First-principles data

CH$_{3}$N$_{3}$O$_{2}$Se in P-1, No. 2 was studied in HSE06+D3, where its volume equals 12.1 Å³ per atom.
Within PET-OMAD-S (machine-learned potential), InGa$_{4}$P$_{2}$As$_{3}$ in Imm2, No. 44 (under biaxial strain of -1.5% in the (001) plane) is found to have a volume of 22.3 Å³ per atom.
Within DFT-PBEsol, Rb$_{4}$CuAgP$_{2}$ in Cm, No. 8 is found to have a volume of 29.3 Å³ per atom.
Mg$_{3}$TeSe$_{2}$ in Immm, No. 71 was studied in WC, where its volume equals 22.6 Å³ per atom.